With r2SCAN+rVV10, we obtain for the reaction benzaldehyde → benzaldehyde* (bound by its C and its O) on a-HfO₂ (6.7 OH/nm²) (lateral cell area: 1.19 nm²) (remark: one patch of a glass that a learned potential made) a Bader charge of the reacting Hf atom at the transition state of 2.72 e and a Bader charge of the reacting C atom at the transition state of 1.01 e.
With r2SCAN+rVV10, we obtain for the reaction Hf(OiPr)4 → Hf(OiPr)3* + OiPr* (Hf(OiPr)4 = tetraisopropoxohafnium) at a full inhibitor layer of acetylacetone (enol) (bound by Hacac → C5H7O2* + ½ H2; 2.7 per nm²) on bare W(110) surface (lateral cell area: 1.48 nm²) (remark: an unconfirmed saddle) a Bader charge of the reacting Hf atom at the transition state of 2.64 e and a Bader charge of the reacting O atom at the transition state of -1.19 e.